Within ωB97X-D3(BJ), the gas-phase abstraction MoH2Cp2 + H → MoHCp2 + H2 is found to have a Hirshfeld charge on the Mo in the first product of 0.36 e, a H-H distance (new bond in the second product) of 0.76 Å and a H-H Mayer bond order (new bond in the second product) of 1.00.